r²SCAN ΔSCF on r²SCAN+rVV10 geometries predicts that a surface O atom (bonded to 3 Hf, and to S of the adsorbate; 0.2 Å below the adsorbate-free surface's top heavy atom) beside reacted SF4 (split into F3S (on Hf and O) and F (on Hf)) on bare m-HfO2(-111) surface (surface concentration Γ = 0.76 nm⁻²) (remark: its lab check passed, but had no case like this; other products may be lower) has an O 1s binding energy (referenced to the vacuum level of the adsorbate-free surface, calibrated to one measured line) of 538.65 eV, an O 1s chemical shift referenced to the substrate's own O 1s line of 3.17 eV, an initial-state contribution to the substrate-referenced oxygen 1s binding-energy shift of 2.27 eV and a final-state (screening) contribution to the O 1s binding energy shift from the substrate line of 0.90 eV.